Simulation summary

transition-state theory on r²SCAN+rVV10 (no better than guessing on published processes) gives the initial uptake of bis(cyclopentadienyl)ruthenium after the inhibitor bis(dimethylamino)dimethylsilane (100 Pa; a full layer wherever it stays) on bare TiN(100) versus amorphous SiO2 with 4.1 OH per nm² (precursor at 10 Pa) (remark: this method missed its lab check on sticking probabilities; first steps on ideal surfaces, not a film's selectivity; one patch of a glass that a learned potential made; the limits are for a further step that takes 1 s or no time; the slab has a lower form; this approach missed its lab check on selectivity; uptake on SiO2 may be too high; uptake on TiN(100) is rough) a lower-bound log₁₀ uptake-rate ratio, TiN(100)/SiO2, at 150 °C of 9.5, a lower-bound log₁₀ uptake-rate ratio, TiN(100)/SiO2, at 250 °C of 7.5, a lower-bound log₁₀ uptake-rate ratio, TiN(100)/SiO2, at 350 °C of 10.0, an upper limit of the common logarithm of the ratio of the uptake rate on the (100) surface of TiN to that on SiO2 at 150 °C of 12.8, an upper limit of the common logarithm of the ratio of the uptake rate on the (100) surface of TiN to that on SiO2 at 250 °C of 10.2 and an upper limit of the common logarithm of the ratio of the uptake rate on the (100) surface of TiN to that on SiO2 at 350 °C of 14.1.